Calculations on the initial uptake of (2,4-dimethylpentadienyl)(ethylcyclopentadienyl)ruthenium after the inhibitor pyridine (100 Pa; a full layer wherever it stays) on clean TiN(100) vs. amorphous Si3N4 (4.3 NH2/nm², 4.3 NH/nm²) (10 Pa precursor partial pressure) with transition-state theory on r2SCAN+rVV10 (no better than guessing on published processes) (remark: this method missed its lab check on sticking probabilities; first steps on ideal surfaces, not a film's selectivity; one patch of a glass that a learned potential made; the limits are for a further step that takes 1 s or no time; the slab has a lower form; this approach missed its lab check on selectivity; uptake on Si3N4 may be too low; uptake on TiN(100) may be too low) yield a lower bound on log₁₀(r_TiN(100)/r_Si3N4) at 150 °C of -77.7 and a log10(r_TiN(100)/r_Si3N4) upper bound (150 °C) of -70.0.